Simulation summary

Compound & Space group & System & Functional & Vacuum work function [eV] \\
\hline
Fe4YGe2 & No. 136 & (110)-oriented surface, terminated by Y2Ge2 over 2 Fe & r2SCAN meta-GGA & 3.68 \\
spinel Co3S4 & - & (311)-oriented surface, terminated by 3 S over S & r2SCAN meta-GGA & 5.38 \\
Sn2Ni4Ca & No. 140 & (110)-oriented surface, terminated by Sn over 2 Ni & r2SCAN meta-GGA & 4.49 \\
Ge5AsTe4 & No. 139 & (103)-oriented surface, terminated by Te over Ge & r2SCAN+rVV10 & 4.80 \\
InAu2Tm2 & No. 127 & (110)-oriented surface, terminated by half a plane of In over Tm & r2SCAN meta-GGA & 3.94 \\
FeLaGe3 & No. 107 & (001)-oriented surface, terminated by Ge over La & r2SCAN meta-GGA & 4.34 \\
Co6LaSi4 & No. 187 & (10-10)-oriented surface, terminated by La over Co & r2SCAN meta-GGA & 2.35 \\
BaPdSi3 & I4mm & (101) surface, ending in half a plane of Ba over Si and Pd & r2SCAN meta-GGA & 2.34 \\
tau-AlNi20B14 & - & (100)-oriented surface, terminated by B over 4 B & r2SCAN meta-GGA & 5.37 \\
Sc3PdPt2In3 & P-62m & (10-10) surface, ending in In over Pt & r2SCAN meta-GGA & 4.44 \\
Co3HfB2 & No. 191 & (10-10)-oriented surface, terminated by B over 2 Co & r2SCAN meta-GGA & 5.35 \\
Ir3MnCa2 & No. 166 & (10-11)-oriented surface, terminated by Ca over MnIr2 & r2SCAN meta-GGA & 2.05 \\
ZrIrSi & Pnma & (101) surface, ending in ZrSi over Zr & r2SCAN meta-GGA & 3.67 \\
Pd3CaO4 & No. 223 & (110)-oriented surface, terminated by half a plane of CaO2 over Pd & r2SCAN meta-GGA & 4.29 \\
Mo3KTe3 & No. 176 & (21-30)-oriented surface, terminated by Te over half a plane of Mo2Te4, K, 2 Mo, Te and 2 Mo & r2SCAN+rVV10 & 3.65 \\
AgPt2Pd3 & No. 123 & (101)-oriented surface, terminated by PdPt over PdAg & r2SCAN meta-GGA & 4.89 \\
Al5Ba3 & No. 194 & (0001)-oriented surface, terminated by Al over Ba & r2SCAN meta-GGA & 2.42 \\
Nb3CrS6 & No. 182 & (10-11)-oriented surface, terminated by S over S, Nb, S, S, Nb, S, S, Nb, S and Cr & r2SCAN meta-GGA & 5.04 \\
Al8Mn4Y & No. 139 & (110)-oriented surface, terminated by YMn2 over 2 Al & r2SCAN meta-GGA & 3.71 \\
AuPdCa2As2 & No. 187 & (10-10)-oriented surface, terminated by half a plane of Ca over AuAs & r2SCAN meta-GGA & 2.66 \\
Al8ScY3 & No. 160 & (0001)-oriented surface, terminated by 3 Al over Y, Al, Y, 3 Al and Sc & r2SCAN meta-GGA & 4.43 \\
CaAuSi & Imm2 & (011) surface, ending in Au over Ca & r2SCAN meta-GGA & 2.75 \\
InSr5Ge2 & No. 140 & (112)-oriented surface, terminated by Sr over 2 Sr & r2SCAN meta-GGA & 2.49 \\
Sn3PdBa & No. 107 & (001)-oriented surface, terminated by half a plane of Ba over Sn & r2SCAN meta-GGA & 2.70 \\